Crystal, Space group, Method, Result
Bi2CuTiO6, #14, r2SCAN+U, nearest neighbours (Ti–O) 1.95 Å; nearest neighbours (Cu–O) 1.98 Å; nearest neighbours (Bi–O) 2.24 Å
Rb3Rh2H9, #194, r2SCAN meta-GGA, nearest neighbours (Rh–H) 1.59 Å; nearest neighbours (Rb–H) 2.97 Å
Sr2IrPt3Sb4, #115, r2SCAN meta-GGA, nearest neighbours (Pt–Sb) 2.65 Å; nearest neighbours (Ir–Sb) 2.68 Å; nearest neighbours (Sr–Ir) 3.47 Å
ScAgInSn, Pmmm, r2SCAN meta-GGA, nearest neighbours (Ag–In) 3.03 Å; nearest neighbours (Sc–Sn) 3.03 Å